Q: What does scalar-relativistic PBE0 give for a single gas-phase pair of neutral F and As atoms (most stable electronic state found, E = 0 for the dissociated atoms) (remark: not checked against measurements)?
A: The E_int at R = 1 Å is 37.58 eV, the E_int at R = 1.1 Å is 19.09 eV, the E_int at R = 1.2 Å is 8.391 eV, the E_int at R = 1.3 Å is 2.273 eV, the E_int at R = 1.4 Å is -1.148 eV and the E_int at R = 1.5 Å is -2.974 eV.